Calculated properties

formula; case; theory; remark; result
low-cristobalite SiO2(101) carrying 4.9 single (Q³) SiOH groups per 100 Å²; "reaction O-GaEt2* + NH2 → O-GaEt(CH2CH2)* + NH3 (hydrogen abstraction by a radical; following O-H* + GaEt3 → O-GaEt2* + C2H6; the grafted Ga is bonded to one O and one OH of the surface), 1.63 nm² surface cell"; RPBE//r²SCAN+rVV10; "not checked against measurements; depends by tenths of an eV on whether the radical is hydrogen-bonded; depends on whether the radical takes a hydrogen bond"; "E(TS) − E(adsorbed reactants) 0.02 eV; ΔE_TS (vs. separated reactants) -0.21 eV; ΔE‡_rev (adsorbed products → TS) 0.74 eV; largest energy rise from any state to any later state along the reaction coordinate, including product desorption 0.33 eV"
otherwise H-covered Ge(001)-2×1; "reaction GeH2* → Ge* + H2(g) (elimination from an adsorbed fragment; the group's H leaves with one of its own H atoms) bridging the two atoms of one dimer (Ge and Ge), 2.56 nm² cell"; HSE06-D3(BJ)//r²SCAN+rVV10 with a CCSD(T) cluster correction; "not checked against measurements; the surface rearranged as it relaxed"; "activation energy 1.24 eV; ΔE‡_rev (adsorbed products) 0.70 eV"